Simulation summary

Crystal, Theory, Remark, Result
Si substitutional at the S site of freestanding single-layer 1T-SnS2, HSE, the same atoms are lower as another defect; not checked against measurements, formation energy when neutral (from diamond-structure Si and α-S) 3.26 eV
Mo-site Ru paired with a neighbouring S vacancy in free-standing ML 2H-MoS2, HSE, a hybrid suits the metal reservoir poorly; not checked against measurements, "formation energy when neutral (from hcp Ru, bcc Mo and α-S) 4.04 eV"
free-standing InSe monolayer with As at the In site, HSE, "a lower bound, as the guest's own compounds aren't counted; not checked against measurements", "ΔH_f(q = 0), In-rich, As referenced to its elemental solid 2.26 eV; ΔH_f(q = 0), Se-rich, As referenced to its elemental solid 0.97 eV"
Ge atom occupying the B lattice site of a freestanding h-BN single layer, HSE, "depends on the cell's size; a lower bound, as the guest's own compounds aren't counted; not checked against measurements", neutral dopant formation energy in B-rich conditions with diamond-structure Ge as the dopant reference 4.87 eV; neutral dopant formation energy in N-rich conditions with diamond-structure Ge as the dopant reference 2.20 eV
O_Se point defect in suspended monolayer 2H-WSe2, HSE, "a lower bound, as the guest's own compounds aren't counted; not checked against measurements", "ΔE_f, neutral charge state, W-rich, O supplied by O2 gas -2.33 eV; ΔE_f, neutral charge state, Se-rich, O supplied by O2 gas -1.36 eV"
W_S in free-standing monolayer 2H-WS2 under 4% biaxial tensile strain, r2SCAN+rVV10, not checked against measurements, "E_form (neutral, ref. bcc W and α-S) 6.74 eV; formation energy of the neutral defect under W-rich conditions 5.54 eV; formation energy of the neutral defect under S-rich conditions 9.13 eV"
As substitutional at the Se site of freestanding single-layer 1T-ZrSe2, r2SCAN+rVV10, depends on the cell's size; not checked against measurements, E_form of the neutral defect relative to elemental solid As and solid Se 2.34 eV
vacancy of P beside a vacancy of P in the same plane in free-standing monolayer phosphorene, rev-vdW-DF2, depends on the cell's size; not checked against measurements, formation energy when neutral (from black P) 1.25 eV; formation energy when neutral (with P from the monolayer itself) 1.46 eV
Sb_Mo point defect in suspended monolayer 2H-MoTe2, r2SCAN+rVV10, "a lower bound, as the guest's own compounds aren't counted; not checked against measurements", "ΔH_f(q = 0), Mo-rich, Sb referenced to its elemental solid 3.45 eV; ΔH_f(q = 0), Te-rich, Sb referenced to its elemental solid 2.79 eV"
silicon adatom on a free-standing trigonal-prismatic (2H) MoSe2 monolayer, rev-vdW-DF2, the same atoms are lower as another defect; not checked against measurements, formation energy when neutral (from diamond-structure Si) 3.28 eV
single Au atom adsorbed on the Se side of free-standing 2H Janus MoSSe monolayer, r2SCAN+rVV10, not checked against measurements, ΔH_f(q = 0) vs fcc Au 2.82 eV
O on an inner site of S in free-standing monolayer TiS3, rev-vdW-DF2, "a lower bound, as the guest's own compounds aren't counted; not checked against measurements", "ΔE_f, neutral charge state, Ti-rich, O supplied by O2 gas -2.89 eV; ΔE_f, neutral charge state, S-rich, O supplied by O2 gas -1.50 eV"
Cl substitutional at the Se site of freestanding single-layer 1T-SnSe2, r2SCAN+rVV10, depends on the cell's size; not checked against measurements, E^f[D^0] with Cl2 gas and solid Se as reservoirs -0.88 eV
phosphorus substituting for sulfur in a free-standing black-phosphorus-like puckered GeS monolayer, r2SCAN+rVV10, not checked against measurements, formation energy when neutral (from black P and α-S) 1.74 eV
Sn substitutional at the Hf site of freestanding single-layer 1T-HfSe2, rev-vdW-DF2, not checked against measurements, formation energy when neutral (from α-Sn and hcp Hf) 3.49 eV
Se substitutional at the Pt site of freestanding single-layer 1T-PtSe2, HSE, depends on the cell's size; a hybrid suits the metal reservoir poorly; not checked against measurements, formation energy when neutral (from solid Se and fcc Pt) 2.35 eV; formation energy of the neutral defect under Pt-rich conditions 3.12 eV; formation energy of the neutral defect under Se-rich conditions 0.80 eV
isolated Sn adatom on an unsupported SnO monolayer, r2SCAN+rVV10, not checked against measurements, neutral formation energy referenced to α-Sn 1.98 eV; formation energy of the neutral defect under Sn-rich conditions 1.98 eV; formation energy of the neutral defect under O-rich conditions 4.61 eV
free-standing WSi2N4 monolayer with Si at the W site, r2SCAN+rVV10, not checked against measurements, formation energy when neutral (from diamond-structure Si and bcc W) 4.61 eV
isolated Ga adatom on an unsupported GaS monolayer, rev-vdW-DF2, not checked against measurements, "energy of formation when neutral, from solid gallium 1.69 eV; formation energy of the neutral defect under Ga-rich conditions 1.69 eV; formation energy of the neutral defect under S-rich conditions 2.97 eV"